tetragonal HfFeH8 (hafnium iron hydride) (I-4m2, No. 119) by GGA-PBE → ΔH_f -0.08 eV atom⁻¹